We ran HISS on a Ga vacancy near the interface of SiO2 on the polar faces of GaN (1.2 Å into the GaN from interface 2, the N face, (000-1), of GaN against SiO2, at a site bonded to 4 N) (remark: one site in one model; includes a wider rearrangement of the stack; not converged with the cell's size; the same calculation in HSE06 missed its lab check) and found that its thermodynamic charge-state transition energy (+3/+2) from the valence band top of GaN is 1.20 eV, its thermodynamic charge-state transition energy (+2/+1) from the valence band top of GaN is 1.96 eV and its thermodynamic charge-state transition energy (+1/0) from the valence band top of GaN is 1.79 eV.
When S_N at an interfacial N dangling bond with three Ga back-bonds in Si3N4 on the polar faces of GaN (interface 2 (Si3N4 on N-polar GaN(000-1)), 1.0 Å into the GaN) is calculated with DFT (r2SCAN) (remark: one site in one model; the carrier is trapped on other atoms nearby; the same calculation in HSE06 missed its lab check), the thermodynamic charge-state transition energy (+2/+1) from the valence band top of GaN is 0.03 eV.